crystal & space group & case & functional & result \\
\hline
Ga2 In1 Na3 O6 & C2/m & (131) surface plane & r2SCAN+rVV10 & ionization potential (IP) 5.3 eV \\
Na11CuSi12O12N12 & P1 & - & HSE06 & calculated band gap 4.8 eV \\
La11 S8 Se8 & P$\bar{4}$ & - & r²SCAN & crystal density 5.60 g/cm3; energy relative to competing phases 24 meV atom⁻¹; atomisation energy per atom 5.63 eV/atom; D(E$_{F}$) 0.35 per eV per atom \\
Be4 N4 Th1 & Cmmm & neutral V$_{\mathrm{N}}$ center & r²SCAN & vacancy-induced Δμ$_{tot}$ 0.00 μ_B \\
H2 Mg3 Mo2 N8 W2 & P$\bar{3}$m1 & - & r2SCAN+rVV10 & net spin moment 0.0 μB/atom \\
C1 La2 O5 & C2/c & - & r2SCAN+D4 & formation energy per atom -3.1 eV/atom \\
Ga27 In3 O48 Rh2 & P1 & - & r2SCANh & calculated band gap 2.3 eV \\
Cu1 In2 Sn2 & P4bm & - & r²SCAN & crystal density 7.50 g/cm3; energy relative to competing phases 83 meV atom⁻¹; atomisation energy per atom 3.01 eV/atom; D(E$_{F}$) 0.46 per eV per atom \\
Ni4Zn3Sn & C2/m & - & a learned potential, on a structure that the potential relaxed and DFT didn't & mean atomic volume of the structure optimised with a machine-learned potential and not with DFT 12.67 Å³/atom; MLFF formation energy E$_{form}$ of the MLFF-optimised structure without DFT re-optimisation -0.263 eV/atom; ΔE$_{MLIP}$ vs. competing phases (MLIP-relaxed, not DFT-relaxed) 33 meV atom⁻¹ \\
SrCu2Si & P63/mmc & - & r²SCAN & net spin moment 0.0 μB/atom \\
Be7 Mg1 P16 Si8 & P$\bar{4}$ & - & LAK & calculated band gap 1.9 eV \\
C1 Mg1 O3 & Pnma & (001) surface plane & band alignment in G0W0 (on r2SCAN's bands) & E$_{vac}$ − E$_{VBM}$ at the G0W0 level 9.98 eV; depth of the G0W0 quasiparticle conduction band edge below the vacuum level 1.37 eV \\
C3 N1 Ti4 & R$\bar{3}$m & neutral V$_{\mathrm{N}}$ center & r²SCAN & vacancy-induced Δμ$_{tot}$ 0.00 μ_B \\
WIr3Al3Si2 & Cmmm & slab: large & r²SCAN & r²SCAN adsorption energy of CO -2.32 eV \\
Bi1 Lu1 & P6$_{3}$/mmc & - & r2SCAN+rVV10 & cell volume per atom 30 Å³/atom \\
Si1 Te2 & R3 & - & r²SCAN & r2SCAN-calculated ε$_{inf}$ 7.46 \\